Simulation summary

RPBE//rev-vdW-DF2 predicts that atomic H adsorbed on Ni-terminated δ-Ni2Si(100) (axes b < a < c) precovered with 22.9 Ni per nm² (in-plane cell area 1.05 nm²) (remark: the same calculation in rev-vdW-DF2 missed its lab check on clean surfaces) has a formation energy relative to H$_2$(g) of -0.32 eV and a change in adsorbate binding energy from the clean surface (positive = weakened, negative = strengthened) of -0.14 eV.

r2SCAN+rVV10//rev-vdW-DF2 predicts that the elementary step MoNF$_5$* + H* → MoNF$_4$* + HF* on β-Mo$_2$N(001) with mixed Mo/N termination (remark: this method puts whole depositions too far uphill; may include the slab's own magnetism) has a reaction energy with each species adsorbed separately of 0.24 eV.

DD-PBE0 on HSE06 geometries predicts that the Ga$_\text{Ti}$–H$_\text{i}$ complex in rutile TiO$_2$ (charge -1, spin 1/2, about C1 symmetry, nucleus: Ti with 6 O at 1.86 to 2.05 Å, 2.88 Å from the atom with the most spin) (remark: hardly checked against measurements for such a metal; much of the isotropic part may be the PAW potential's error; the orbital term is left out, and may be large) has an isotropic hyperfine parameter a for ⁴⁷Ti of 3.00 MHz.

PBEsol ΔSCF on r2SCAN+rVV10 geometries predicts that a surface F atom (bonded to Si of the adsorbate; accepting an H bond from N; 0.7 Å above the adsorbate-free surface's top heavy atom) beside reacted SiMe3Cl (split into C3H9FSi (with F from the slab, with no bond to the surface) and Cl (on Ga)) on GaN(10-10), with one F on each top Ga and one H on each top N (1.01 nm⁻² coverage) (remark: its lab check passed, but had no case like this; other products may be lower) has a F 1s binding energy (referenced to the vacuum level of the adsorbate-free surface, calibrated to one measured line) of 691.67 eV.